Simulation summary

We ran DFT (r2SCAN) on the symmetric tilt grain boundary in hcp Ru with tilt axis [1$\bar{1}$00] and grain boundary plane (33$\bar{6}$7) and found that its shortest Ru-Ru distance is 2.30 Å.